First-principles data

[HSE06] trigonal rubidium praseodymium chromium oxide (RbPrCr₂O₈) [#164] (remark: 4f levels left out): computed min. direct gap = 4.10 eV
[r²SCAN+rVV10] rhombohedral rubidium erbium sulfide (RbErS₂) [#166] (remark: 4f levels left out): computed min. direct gap = 3.36 eV
[HSE06] BaRh2(P2O7)2 [P-1]: computed min. direct gap = 3.82 eV, computed band gap including spin-orbit coupling = 3.76 eV
[HSE06] cubic cesium lead oxide (Cs₂Pb₂O₃) [#199]: computed min. direct gap = 2.46 eV, computed band gap including spin-orbit coupling = 1.83 eV, computed direct band gap with SOC = 1.83 eV
[HSE06] monoclinic C₈H₁₂ClNO₂ [#9]: computed min. direct gap = 4.12 eV, computed band gap including spin-orbit coupling = 4.12 eV
[GW (G0W0 from r²SCAN)] lanarkite-type O₅Pb₂Se: computed min. direct gap = 4.82 eV, renormalisation factor Z at the valence-band maximum = 0.78, Z_CBM = 0.83, computed band gap including spin-orbit coupling = 4.43 eV, computed direct band gap with SOC = 4.74 eV
[HSE06] hexagonal PrP₃O₉·3H₂O [#174] (remark: 4f levels left out): computed min. direct gap = 7.64 eV
[HSE06] monoclinic potassium cobalt chromium selenide (KCoCrSe₃) [#11]: computed min. direct gap = 1.76 eV